DFT results

## trigonal C2 Hf2 S1 Se1 Zr2 (space group P3m1, trigonal), ordering with P3m1 symmetry, 5% of pairs unlike
hybrid DFT (HSE06) results
remark: doubtful: it includes the strain energy of another functional's geometry
energy relative to the P-6m2 order with 32% unlike pairs: 3.277 meV/atom